[rev-vdW-DF2] ZrSe2 (zirconium(IV) selenide) (R-3m): Voigt–Reuss–Hill shear modulus = 14.89 GPa, E_Hill = 38.52 GPa, stiffness matrix element C11 = 103.7 GPa, stiffness matrix element C12 = 21.87 GPa, stiffness matrix element C13 = 9.17 GPa, stiffness matrix element C33 = 34.66 GPa
[PET-OMat-S (machine-learned potential)] AgSr2LiP2 (Amm2): Voigt–Reuss–Hill shear modulus = 35.83 GPa, E_Hill = 86.29 GPa, highest zone-center phonon frequency of the computed cell = 431.1 cm^-1, relative energy E_rel (reference: P-6m2 ordering) = -0.152 meV per atom, Poisson's ratio (Voigt–Reuss–Hill average) = 0.204, polycrystalline longitudinal sound velocity = 4.777 km/s
[r2SCAN+D3(BJ)] C26H12Se8 (P-1): Voigt–Reuss–Hill shear modulus = 5.09 GPa, E_Hill = 13.42 GPa, Poisson's ratio (Voigt–Reuss–Hill average) = 0.319
[PET-OMat-S+D3(BJ) (machine-learned potential)] Na2Sb2TeSe3 (P1): Voigt–Reuss–Hill shear modulus = 16.24 GPa, E_Hill = 40.10 GPa, Poisson's ratio (Voigt–Reuss–Hill average) = 0.234, polycrystalline longitudinal sound velocity = 3.060 km/s, polycrystalline shear wave velocity = 1.802 km/s, Debye temperature from elastic constants = 197.8 K
[PET-OMat-S (machine-learned potential)] NiPtIn3 (P2/m): Voigt–Reuss–Hill shear modulus = 37.92 GPa, E_Hill = 100.6 GPa, Poisson's ratio (Voigt–Reuss–Hill average) = 0.327, polycrystalline longitudinal sound velocity = 3.820 km/s, polycrystalline shear wave velocity = 1.937 km/s, Debye temperature from elastic constants = 239.5 K
[PET-OMAD-S (machine-learned potential)] Zn2AgCu3Si2S8 (C2): Voigt–Reuss–Hill shear modulus = 31.66 GPa, E_Hill = 84.39 GPa, Poisson's ratio (Voigt–Reuss–Hill average) = 0.333, polycrystalline longitudinal sound velocity = 5.458 km/s, polycrystalline shear wave velocity = 2.734 km/s, Debye temperature from elastic constants = 347.2 K
[DFT (LDA)] KHF2 (potassium acid fluoride) (C2/m), with the lattice vectors of TlHF2: Voigt–Reuss–Hill shear modulus = 9.03 GPa, E_Hill = 22.75 GPa, Poisson's ratio (Voigt–Reuss–Hill average) = 0.260, polycrystalline longitudinal sound velocity = 3.906 km/s, polycrystalline shear wave velocity = 2.225 km/s
[DFT (LDA)] MgIn2S4 (R-3m): Voigt–Reuss–Hill shear modulus = 18.46 GPa, E_Hill = 48.55 GPa, stiffness matrix element C11 = 85.09 GPa, stiffness matrix element C12 = 39.63 GPa, stiffness matrix element C13 = 22.34 GPa